| Formula | Case | Method | Remark | Result |
|---|---|---|---|---|
| amorphous Si3N4 with 4.3 NH2 and 4.3 NH per nm² | surface N atom (bonded to 3 Si, and to C of the adsorbate; 1.4 Å below the adsorbate-free surface's top heavy atom) beside intact adsorbed butanal, coverage 0.86 per nm² | HSE06 ΔSCF on r2SCAN+rVV10 geometries | its lab check passed, but had no case like this; one small patch, and a learned potential made the glass; the surface is metastable, as it has a lower form; at best metastable, as a reacted form is lower | BE(N 1s) relative to E_vac of the surface prior to adsorption (single-line experimental calibration) 402.77 eV; EB(N 1s) − EB(substrate N 1s) 1.69 eV |
| am-SiO2 with a surface OH concentration of 4.1 per nm² | N atom (in a molecule with no bond to the surface; bonded to 2 C and Si; accepting an H bond from O) of intact adsorbed SiH3(NiPr2), adsorption density 0.69 nm⁻² | PBEsol ΔSCF on r2SCAN+rVV10 geometries | its lab check passed, but had no case like this; one small patch, and a learned potential made the glass; the surface is metastable, as it has a lower form; at best metastable, as a reacted form is lower | BE(N 1s) relative to E_vac of the surface prior to adsorption (single-line experimental calibration) 404.50 eV |
| O-covered Ir(111) (0.25 ML, fcc sites, 2×2) | N atom (in C5H4N; bonded to 2 C, and to Ir of the surface) of reacted pyridine (split into C5H4N (on Ir and O) and H (on Ir)), adsorption density 0.98 nm⁻² | PBEsol ΔSCF on r2SCAN+rVV10 geometries | its lab check passed, but had no case like this; other products may be lower | BE(N 1s) relative to the Fermi edge with single-line experimental calibration 399.00 eV |
| clean (110) surface of RuAl | N atom (bonded to N and O) of intact adsorbed N2O, adsorption density 1.00 nm⁻² | RPBE ΔSCF on r2SCAN+rVV10 geometries | its lab check passed, but had no case like this; at best metastable, as a reacted form is lower | BE(N 1s) relative to the Fermi edge with single-line experimental calibration 399.18 eV |